{"compound": "a-In-Zn-O (cation ratio In:Zn = 1:5)", "system": "Zn atom (bonded to 4 O; 3.07 Å from the defect) at interstitial H (charge -1; as a hydroxyl; nearest metals Zn at 2.3 Å, Zn at 2.3 Å, Zn at 2.6 Å, Zn at 2.7 Å and Zn at 2.9 Å)", "method": "r2SCAN", "remark": "such values missed their lab check; a learned potential made the glass; it may ionize in a larger cell; metals trap two of the electrons, and in HSE06 such forms are almost never as stable as charge +1", "C_Q(⁶⁷Zn) [MHz]": 21.1, "EFG asymmetry parameter η": 0.70}